Within r2SCAN, ScPdAgIn (F-43m, cubic) is found to have a NN Pd–In separation of 2.87 Å, a NN Sc–Ag separation of 2.87 Å and a NN Sc–Pd separation of 2.87 Å.
Within r²SCAN+rVV10, Cs$_2$Li$_2$NpSe$_4$ (C2/m, monoclinic) is found to have a NN Li–Se separation of 2.53 Å, a NN Np–Se separation of 2.82 Å and a NN Cs–Se separation of 3.63 Å.